Computed values

hydroxylated monoclinic HfO2(-111), with 2.3 terminal OH and 2.3 bridging OH per nm², Si atom (in Cl3Si; bonded to 3 Cl, and to 2 O of the surface) of the adsorbed product of the step O-H* + SiCl4 → O-SiCl3* + HCl, coverage 0.76 per nm² by PBEsol ΔSCF on r²SCAN+rVV10 geometries (remark: not checked against measurements; the product may have lower forms) -> Si 2p3/2 BE shift from Si with 4 bonded Cl neighbors in SiCl4 vapor -2.53 eV
amorphous oxide with a metal composition of In:Ga:Zn = 4:2:3, O atom (bonded to 1 In and 3 Zn; 3.53 Å from the defect) at interstitial H (charge -1; as a hydroxyl; nearest metals In at 2.6 Å, In at 2.7 Å, In at 2.8 Å, In at 2.8 Å and Zn at 3.1 Å) by HSE06 on r²SCAN geometries (remark: such values missed their lab check; a learned potential made the glass; it may ionize in a larger cell; metals trap two of the electrons, and in HSE06 such forms are almost never as stable as charge +1; includes a lasting rearrangement of the glass) -> C_Q(¹⁷O) 3.13 MHz